Calculated properties

We ran DFT-r2SCAN on BaTeSe$_{2}$ (Pm) and found that its mean atomic volume is 32.2 A^3/atom.

We ran phonons at Γ and the response to a field (r2SCAN+rVV10) on half-Heusler NiYSb (temperature: 600, carriers: electrons, doping: 19) and found that its low-frequency dielectric constant used as input to AMSET is 19.5 and its effective polar phonon frequency in energy units is 26 meV.